Computed values

SiGeC2 (P-4m2); evGW@r2SCAN; calculated band gap: 2.22 eV
La3Bi7 (Cmmm); HSE06; calculated band gap: 0.00 eV